Calculated properties

hcp aluminum (P6₃/mmc, no. 194), neutral N interstitial defect, 36-atom cell by PBEsol -> density of states within about 0.4 eV of the Fermi energy 0.391 states/eV per atom
ZrTaAlC (P6̄m2, no. 187) by PBEsol -> density of states within about 0.4 eV of the Fermi energy 0.359 states/eV per atom